crystal & space group & functional & remark & result \\
\hline
Ti5Si2Sb & I4/mcm & DFT (r2SCAN) & - & elastic stiffness constant C$_{11}$ 291 GPa; elastic stiffness constant C$_{12}$ 62.5 GPa; elastic stiffness constant C$_{13}$ 84.0 GPa; elastic stiffness constant C$_{33}$ 206 GPa; elastic stiffness constant C$_{44}$ 85.2 GPa; elastic stiffness constant C$_{66}$ 90.4 GPa \\
monoclinic VMn$_4$Ga & C2/m & DFT (r2SCAN) & metallic, and in good metals electrons carry most of the heat & bulk-to-shear modulus ratio 1.50; longitudinal wave velocity 5.10 km/s; sound velocity v$_T$ (shear mode) 3.03 km/s; mean sound velocity v$_m$ 3.36 km/s; θ$_D$ 411 K; minimal lattice thermal conductivity (k$_{min}$) 1.1 W/(m K) \\